Simulation summary

According to DFT-r2SCAN, Ca3TlAs (Cmcm) has a ρ_calc of 4.17 g cm⁻³, a crystal binding energy relative to isolated atoms of 3.06 eV atom⁻¹ and a DOS at the Fermi level of 0.24 per eV per atom.
According to r2SCAN+U+rVV10, FeWCl6 (R3) has a formation enthalpy of -1.03 eV atom⁻¹.